DFT results

adsorbate-free Co(0001), surface Co atom (bonded to H and 9 Co, and to C of the adsorbate; 0.1 Å above the adsorbate-free surface's top heavy atom) beside intact adsorbed AlMe2Cl, areal coverage of 1.19 per square nanometer by RPBE ΔSCF on r²SCAN+rVV10 geometries (remark: its lab check passed, but had no case like this; partly dissociated, with a bond stretched by over 18%; at best metastable, as a reacted form is lower; about the mean of a spin-split line) -> cobalt 2p3/2 core-electron binding energy shift (ΔCEBE) from the same level in the substrate -0.13 eV